{"formula": "O5 Se1 Sn2", "sg": "P-421c, tetragonal", "xc": "DFT-LDA", "mean electron effective mass [electron masses]": 1.47}
{"formula": "Pt2 S1 Se5 Zr1", "sg": "P3m1, trigonal", "xc": "DFT-LDA", "remark": "doubtful: it includes the strain energy of another functional's geometry", "formation energy [eV per atom]": -0.8}
{"formula": "Mo3 Pt5", "sg": "Cmmm, orthorhombic", "xc": "GGA-PBEsol", "bulk modulus [GPa]": 293}
{"formula": "Cr3 Hf2 N6 Nb1", "sg": "P3m1, trigonal", "xc": "GGA-PBEsol", "volume [Å³ per atom]": 10}
{"formula": "Al1 As5 In4", "sg": "Cm, monoclinic", "case": "biaxial ε_∥ = +0.75%, (100) plane", "xc": "MACE-MPA-0 (machine-learned potential)", "energy relative to the unstrained cell [meV/atom]": 0.916, "mean in-plane stress, positive in tension [GPa]": 0.692}
{"formula": "Al5 Nb1 Ti2", "sg": "I4/mmm, tetragonal", "xc": "optB88-vdW", "formation energy [eV per atom]": -0.4}
{"formula": "Co4 Pt1 Si5", "sg": "P4/m, tetragonal", "xc": "r²SCAN", "net magnetic moment [μB per atom]": 0.3}
{"formula": "C1 Hf1 Mg1 Nb1", "sg": "P2/m, monoclinic", "xc": "HSE", "formation energy [eV per atom]": -0.5}
{"formula": "H6 K2 Ni1 Pd1", "sg": "P-3m1, trigonal", "xc": "OFR2", "computed band gap [eV]": 0.0}
{"formula": "C1 Si7", "sg": "Pm, monoclinic", "case": "under 7.5 GPa", "xc": "GGA-PBEsol", "volume [Å³ per atom]": 16}
{"formula": "Al4 Co2 Rh1 Ru1", "sg": "I4/mmm, tetragonal", "case": "biaxial ε_∥ = +1.5%, (001) plane", "xc": "optB88-vdW", "density of states within about 0.2 eV of the Fermi level [states/eV per atom]": 0.303}
{"formula": "tetragonal dichromium boride", "case": "biaxial ε_∥ = +1%, (001) plane", "xc": "PBEsol+DMFT", "computed band gap [eV]": 0.0, "experiment": "unstrained Cr2B (tetragonal, I4/mcm): band gap 0 eV (metallic, no gap)"}